Computed values

amorphous SiO2 between Mo(110) electrodes with 1.8 more O per nm², O atom (bonded to 2 Si at 1.62 Å with an angle of 126°; 3.4 Å from the defect's centre; 4.2 Å into the amorphous SiO2 from the electrode's outer plane) at interstitial F (1.7 Å into the amorphous SiO2 from the electrode's outer plane) in a stack
functional: LAK ΔSCF on r2SCAN geometries
remark: atoms' shifts narrowly missed their lab check; one small model of the interface; the stack has a lower, rebuilt form
defect-induced shift in the O 1s binding energy of the same atom: -0.05 eV

zinc-blende silicon carbide, silver incorporated on the silicon sublattice, total spin moment of 3 μB in the 0 charge state and 2 μB in the -1 charge state
functional: DD-r2SCAN
remark: the spin is unsure
ΔQ (0/-1): 0.70 amu^½ Å
ΔR_max between charge states 0 and -1: 0.04 Å

α-cristobalite SiO2(101) with 4.9 single silanols per nm², reaction O-Al(iBu)2* + NH3 → O-Al(iBu)(NH2)* + isobutane (co-reactant's ligand exchange; following O-H* + Al(iBu)3 → O-Al(iBu)2* + isobutane; the grafted Al is bonded to one O and one OH of the surface), 1.63 nm² cell
functional: transition-state theory on r2SCAN+rVV10
remark: this method missed its lab check on barriers; a barrierless path may exist
log10(r/s⁻¹) per free site from the gas at 1 Torr and 300 °C: 4.8
log10(r/s⁻¹) per free site from the gas at 1 Torr and 400 °C: 4.5
log10 surface reaction rate constant (s⁻¹, from the adsorbed state, 100 °C): 2.3
log10 surface reaction rate constant (s⁻¹, from the adsorbed state, 200 °C): 4.5
log10 surface reaction rate constant (s⁻¹, from the adsorbed state, 300 °C): 5.9
log10 surface reaction rate constant (s⁻¹, from the adsorbed state, 400 °C): 6.9

fluorinated rutile SnO2(110) (9.3 F/nm²), top Sn atom (originally bonded to 5 O and 1 F) carrying 1 SCH3 (the surface has 1 F fewer), 1.29 nm^2 surface supercell
functional: r2SCAN+rVV10
remark: a structure isn't fully relaxed; its electronic state is in doubt; sensitive to the slab's thickness
QTAIM charge of the Sn atom: 2.36 e
total ligand charge from Bader analysis: -0.15 e
outward shift of the Sn atom: 0.10 Å
bond length from the Sn atom to its nearest bonded surface atom: 2.11 Å
no. of Sn-surface bonds left: 5

interstitial oxygen in the subsurface region of TiN(100), O areal density 1.4 nm⁻², energetically preferred site between 2.15 and 4.3 Å deep
functional: RPBE on rescaled rev-vdW-DF2 geometries
remark: the same calculation in rev-vdW-DF2 missed its lab check on pure metals
oxygen absorption energy from H2O gas with release of H2 gas (positive = endothermic): 4.36 eV
E_rel with respect to O_ads: 4.81 eV

α-Al2O3 [R-3c], C on O's site next to Zn on Al's site, charge 0, spin 1/2, about C1 symmetry, nucleus: Al with 5 O at 1.80 to 2.03 Å and 1 C at 2.00 Å, 2.0 Å from the atom with the most spin
functional: HSE06
remark: this charge is never the stable one
∫(ρ↑ − ρ↓) dV over the atom's Voronoi cell: 0.026 electrons
s-orbital spin population in the atom's PAW sphere: 0.002 electrons
p-orbital spin population in the atom's PAW sphere: 0.009 electrons
integrated d spin density inside the atomic PAW sphere: 0.008 electrons

amorphous InGaZnO4 of low density (5.53 g/cm³), O atom (bonded to 2 In and 1 Ga; 3.61 Å from the defect) at interstitial H (charge +1; as a hydroxyl; nearest metals In at 2.5 Å, In at 2.6 Å, Ga at 2.9 Å, In at 3.2 Å and In at 3.5 Å)
functional: HSE06 on r2SCAN geometries
remark: such values missed their lab check; a learned potential made the glass
¹⁷O C_Q: 4.87 MHz

substitutional As on Si sites at the (114)[1-10] symmetric tilt grain boundary of C11b-MoSi2, solute at the most compressed Si site of the GB, 1 atom per 0.81 nm²
functional: r2SCAN
remark: not checked against measurements
segregation energy from substitutional solution in the MoSi2 bulk (negative when the solute is bound): 0.15 eV

HfO2(-111) (monoclinic, clean surface), Cl atom (bonded to 2 Hf of the surface) of reacted GeCl4 (split into Cl3Ge (on Hf and O) and Cl (on Hf)), adsorbed at a surface density of 0.76 × 10¹⁴ per cm²
functional: PBEsol ΔSCF on r2SCAN+rVV10 geometries
remark: its lab check passed, but had no case like this; other products may be lower
binding energy E_b of the chlorine 2p3/2 level with respect to the vacuum level of the surface without adsorbates (calibrated to one measured line): 203.57 eV

hydroxylated monoclinic ZrO2(-111) surface (4.5 bridging OH/nm²), N atom (in C7H12HfNO; bonded to 2 C and Hf, and to Zr of the surface) of the adsorbed product of the step O-Hf(C5H5)(NMe2)2* + H2O → O-Hf(C5H5)(NMe2)(OH)* + HNMe2 (earlier: HfCp(NMe2)3 binds at O-H and loses NMe2 as HNMe2), adsorbed at a surface density of 0.75 × 10¹⁴ per cm²
functional: r2SCAN ΔSCF on r2SCAN+rVV10 geometries
remark: not checked against measurements; the product may have lower forms
core-level shift of N 1s, referenced to N bonded to 2 C and Hf in isolated HfCp(NMe2)3, mean of 3 such atoms: 0.02 eV
initial-state contribution to the N 1s core-level binding-energy shift relative to N bonded to 2 C and Hf in gaseous HfCp(NMe2)3, averaged over 3 such atoms: 1.08 eV
ΔE_FS(N 1s) relative to N bonded to 2 C and Hf in gaseous HfCp(NMe2)3, mean over 3 such atoms: -1.06 eV

Ga on Hf's site near the interface of amorphous HfO2 on amorphous InGaZn4O7, 0.4 Å into the amorphous HfO2 from interface 2, at a site bonded to 7 O
functional: r2SCAN
remark: one site in one model; involves a charge at which the stack's own anions bond to each other; the same calculation in HSE06 missed its lab check
Fermi level above the amorphous InGaZn4O7 VBM at which charge states +1 and -1 have equal formation energy: 0.61 eV

rutile GeO2 [P42/mnm], Si on Ge's site next to a vacancy of Ge, charge -2, spin 1, about C1 symmetry, nucleus: O with 1 Si at 1.80 Å and 1 Ge at 1.93 Å, 4.16 Å from the atom with the most spin
functional: r2SCAN on HSE06 geometries
remark: in a test radical the isotropic part was over 25% off the all-electron value
¹⁷O A_iso: -52.4 MHz
uniaxial hyperfine constant b of the oxygen-17 nucleus (A∥ = a + 2b): -61.0 MHz

amorphous MgSiO3, one He atom, at one cell's bottleneck, in a ring of 1 Mg, 4 Si and 5 O atoms, centred 1.71 Å from the nearest atom of the undisturbed glass, closest contact He to O 2.12 Å, at the transition state
functional: r2SCAN+rVV10
remark: a learned potential made the glass
q_Bader(He): -0.04 e
displacement of the most displaced atom of the amorphous host: 0.42 Å
strain energy stored in the glass: 0.30 eV

gaseous SbOCl3, name: trichlorooxoantimony
functional: binary-encounter-Bethe (BEB) theory on G0W0 levels//ωB97X-D3(BJ)
remark: this method missed its lab check
peak total electron-impact ionisation cross-section: 14.8 Å²

an O vacancy with added H near the interface of Si4O5N2 on Si(001), 1.5 Å into the amorphous Si4O5N2 from interface 1
functional: HISS
remark: one site in one model; one charge is only metastable; the passivant doesn't stay bonded at the defect; its rebonding leaves an atom further out short of a bond; the same calculation in HSE06 missed its lab check
+1/0 trap level above the silicon valence band edge: 1.55 eV

aqueous [Zr(C4H4O5)(OH)2(H2O)2] complex, distorted pentagonal bipyramidal, singlet, ligand bound by 1 alcohol OH and 2 carboxyl O, protonated at coordinated alcohol O; ligand, in any protonation state: L-malate
functional: ωB97M-V/SMD//B3LYP-D4 with no outer waters
q_IAO(Zr): 1.73 e
intrinsic atomic orbital charge on the L-malate ligand: -1.19 e
⟨q_IAO⟩ of the OH ligands: -0.45 e
mean IAO fragment charge per aquo ligand: 0.19 e
most positive IAO partial charge among the hydrogen atoms: 0.440 e

ordered Mg0.125Zn0.875Se [F-43m, cubic], boron incorporated on the zinc sublattice, ordered alloy, 24g site, 4 Se neighbours at a mean 2.46 Å
functional: HSE06
remark: this method missed its lab check
max. stable charge state q: 1 e
lower limit of the stable charge states: 0.00 e

c-Si (Fd-3m) at a substitutional S doping level of 3.9×10²⁰ cm⁻³ (atomic fraction 0.781%), periodically repeated neutral dopants, lattice constants fixed at the undoped r2SCAN values, no SOC
functional: HSE06 on r2SCAN geometries
remark: not checked against measurements; its carriers are neither clearly free nor bound
computed doped-supercell band gap (filled to empty bands, sampled k-points): 0.157 eV

aqueous reaction HF + H16Ge10 (SMILES [GeH2]1[GeH]2[GeH2][GeH]3[GeH2][GeH]1[GeH2][GeH]([GeH2]2)[GeH2]3) → H17FGe10 (SMILES [F][GeH2][GeH]1[GeH2][GeH]2[GeH2][GeH2][GeH2][GeH]([GeH2]1)[GeH2]2), in pure water, 1 M undissociated molecules, continuum solvation only
functional: r2SCAN-D4/SMD//B3LYP-D4
remark: checked against only a few measurements; the continuum hydrates HF too weakly
ΔG_rxn at 25 °C: 17.5 kJ/mol

Au at the Σ17 (530)[001] symmetric tilt grain boundary in bcc Mo, one solute atom per 0.87 nm²
functional: r2SCAN
remark: only its sign was checked against measurements
change in ideal work of separation per segregant atom, Rice-Wang thermodynamic model, segregant at its most favourable site on either fracture surface (negative if embrittling): -1.36 eV
ΔW_sep (solute at its lowest-energy fracture-surface site): -0.25 J/m2

diamond cubic Si [Fd-3m], Au on Si's site next to Te on Si's site, charge +1, spin 1, about C3v symmetry, nucleus: Te with 3 Si at 2.57 Å and 1 Au at 2.74 Å, part of the defect, 2.74 Å from the atom with the most spin
functional: r2SCAN on HSE06 geometries
remark: the ground state is unsure
∫(ρ↑ − ρ↓) dV over the atom's Voronoi cell: 0.011 electrons

Al–CH3CH(CH2)CH3 bond scission in adsorbed Al(CH3CH(CH2)CH3)2(EtCp) giving Al(CH3CH(CH2)CH3)(EtCp)* + CH3CH(CH2)CH3* on RuAl(110) with mixed Al/Ru termination
functional: harmonic transition-state theory on r2SCAN+rVV10//rev-vdW-DF2
remark: the same calculation in rev-vdW-DF2 missed its lab check on barriers; the slab's lower magnetic state isn't used
reactive sticking coefficient at 300 °C (log10): 0.0

initially bare GaN(10-10) surface at HBr coverage of 9.1 nm⁻², 0.99 nm^2 surface supercell
functional: r2SCAN+rVV10
remark: a rebuilt layer, which a real surface needn't reach
number of cleaved back bonds in the supercell: 5

bare Rh(111), Br atom (bonded to Ti, and to 2 Rh of the surface; one of 2 alike) of intact adsorbed TiBr4, coverage 1.01 per nm²
functional: PBEsol ΔSCF on r2SCAN+rVV10 geometries
remark: its lab check passed, but had no case like this; partly dissociated, with a bond stretched by over 18%
Br 3d5/2 core-level binding energy (CLBE, Fermi-level reference, aligned to one measured peak): 69.11 eV

diniobium nitride [P-31m, trigonal], scandium diffusing by the vacancy mechanism, occupying the Nb lattice site, associated with a missing Nb atom
functional: RPBE on r2SCAN geometries
remark: not checked against measurements
solute–vacancy binding enthalpy at 0 K (positive when the pair is bound): -0.03 eV

reaction TaCp(CO)2* → TaCp(CO)* + CO* on N-terminated ε-TaN(10-11)
functional: harmonic transition-state theory on RPBE//rev-vdW-DF2
remark: a pose with a barely broken bond is lower
log10 of the rate constant of the forward reaction in s⁻¹ at 200 °C: 12.9
log10 of the rate constant of the forward reaction in s⁻¹ at 300 °C: 12.9
log10 of the rate constant of the forward reaction in s⁻¹ at 400 °C: 12.9

reaction Co(tmeda)Cl2* → CoCl2* + tmeda* on Co/Si-terminated CoSi(100) precovered with 20.5 Co per nm², 1.56 nm² cell, tmeda: tetramethylethylenediamine
functional: optB88-vdW//rev-vdW-DF2
remark: the same calculation in rev-vdW-DF2 missed its lab check on clean surfaces' barriers; an adsorbed state may be short-lived; it may split as it lands; only an estimate, as no saddle converged
barrier height from the adsorbed reactant to the transition state: 0.26 eV

uncovered (111) face of iridium, N atom (bonded to H and 2 C, and to Ir of the surface) of intact adsorbed HNEtMe, adsorbed at a surface density of 0.98 × 10¹⁴ per cm²
functional: RPBE ΔSCF on r2SCAN+rVV10 geometries
remark: not checked against measurements
core-level N 1s binding-energy shift (relative to N bonded to H and 2 C in gaseous HNEtMe, after adding the adsorbate-free surface's work function): 0.52 eV

zircon (ZrSiO4), lanthanum–vacancy complex (La(Zr)–Vac(O)), charge +2, spin 1/2, about C1 symmetry, nucleus: Zr with 8 O at 2.05 to 2.31 Å, 2.12 Å from the atom with the most spin
functional: DD-PBE0 on HSE06 geometries
remark: the defect's images may have set the spin's place; the isotropic part lacks core polarization
⁹¹Zr anisotropic hyperfine coupling constant b (A∥ = a + 2b): 0.47 MHz

TiSi2 [Fddd], free-standing 1.24 nm thick (010) film, with a the shortest axis and c the longest, 18 atomic layers, both faces Si-terminated and cut 0.72 Å above the next Ti layer, with 4.9 N atoms/nm² adsorbed in an ordered layer on the top face, 300 K, current along [100], by projection on atomic spheres
functional: r2SCAN
remark: partly reconstructed from the ideal cut
G_ads/G_total (ballistic, adsorbed N): 2.2 %
ballistic conductance projected onto layer 1 from the top (Si), normalised to the total: 1.5 %
ballistic conductance projected onto layer 2 from the top (Ti), normalised to the total: 10.1 %
ballistic conductance projected onto layer 3 from the top (Si), normalised to the total: 1.1 %
ballistic conductance projected onto layer 4 from the top (Si), normalised to the total: 1.9 %
ballistic conductance projected onto layer 5 from the top (Ti), normalised to the total: 11.8 %

gaseous IrH(PF3)4, 10 Pa in N2 diluent (100 Pa)
functional: unimolecular rate theory on PBE0-D3(BJ)
remark: the same calculation in ωB97M-V missed its lab check on main-group rates
log10 of the upper-bound overall first-order rate of one-step unimolecular decomposition in s⁻¹ at 200 °C: 0.6

uncovered (110) face of tungsten, C atom (bonded to H and 2 C, and to W of the surface) of intact adsorbed HfCp(NMe2)3, adsorbed at a surface density of 0.88 × 10¹⁴ per cm²
functional: PBEsol ΔSCF on r2SCAN+rVV10 geometries
remark: its lab check passed, but had no case like this; partly dissociated, with a bond stretched by over 18%
C 1s core-level binding energy (CLBE, Fermi-level reference, aligned to one measured peak): 284.28 eV